First-principles data

Ag3In2Sn2 (space group I4mm) (biaxial ε_∥ = +1%, (001) plane) was studied in DFT (PBEsol), where its volume equals 21.5 Å³ per atom.